Simulation summary

At the r2SCAN level, CaYGaGe (Amm2) shows an average Ca Bader charge of 1.33 e, an average Y Bader charge of 1.56 e, an average Ga Bader charge of -1.20 e and an average Ge Bader charge of -1.70 e.
According to r2SCAN, Au2SiSb (R-3m) has a CIELAB lightness of 92, a colour parameter a* of 0.00, a b* of 0.00 and a CIELAB chroma C* of 0.00.
According to r2SCAN, TmYAg2Se4 (Cmm2) has an occupation n_4d per Ag atom of 9.8, a centroid of the occupied Ag 4d PDOS (E_VBM = 0) of -3.80 eV, an occupation n_5d per Tm atom of 1.8, an occupation n_4d per Y atom of 1.8, an occupation n_4p per Se atom of 4.8 and a centroid of the occupied Se 4p PDOS (E_VBM = 0) of -2.84 eV.
At the r2SCAN level, LaYC4 (C2/m) shows a R at λ = 450 nm of 26 %, a R at λ = 550 nm of 77 %, a R at λ = 633 nm of 87 % and a R at λ = 650 nm of 88 %.
According to r2SCAN, Co4Ni4Pt (I4/mmm) (remark: metallic, and in good metals electrons carry most of the heat) has a B/G ratio of 2.22, a longitudinal sound velocity of 5.74 km s⁻¹, a transverse sound velocity of 3.04 km s⁻¹, an average elastic wave velocity v_m of 3.40 km s⁻¹, a Debye temperature (Θ_D) of 453 K and a minimum phonon thermal conductivity of 1.3 W/m-K.
According to r2SCAN, Ti2Co2Ir2ZnIn (P-4m2) has an ε′(633 nm) of 19 and an ε_2 at 633 nm of 21.
According to r2SCAN+rVV10, SrCaRu (C2/m) has an elastic tensor component C44 of 17.1 GPa, an elastic tensor component C55 of 13.8 GPa, an elastic tensor component C66 of 9.1 GPa, an elastic tensor component C15 of 3.9 GPa, an elastic tensor component C25 of -3.3 GPa and an elastic tensor component C35 of -2.8 GPa.
According to r2SCAN, SrRh2B2 (I4/mmm) has a formation energy per atom of -0.61 eV atom⁻¹.
According to r2SCAN, MnNiRhIn (F-43m) has an interband part of Im ε(ω) at a photon energy of 3 eV of 8.8 and an interband part of Im ε(ω) at a photon energy of 5 eV of 7.2.
According to r2SCAN, Y2Si (P-62m) has a (ρλ)_max (worst transport axis) of 91.3 ×10⁻¹⁶ Ω m² and a charge-current spin polarization P_j of 66 %.
According to r2SCAN + spin-orbit coupling, C8H12N12 (P2_1/c) has a spin-splitting energy ΔE (VB) of 0.00 meV, a spin-splitting coefficient α_VB of 0.00 eV Å, a conduction band spin-splitting energy of 0.00 meV and a linear spin-splitting coefficient of the conduction band of 0.00 eV Å.
At the r2SCAN level, LaAlS3 (Pna2_1) shows a m_e* (DOS) of 2.8 m0, a CB effective density of states at 300 K of 1.2e+20 cm⁻³, an energy separation to the next conduction band of 0.00 eV, a hole effective mass m_p* of 3.3 m0, a density of states effective mass of holes of 3.8 m0 and a 300 K effective density of valence-band states N_V of 1.8e+20 cm⁻³.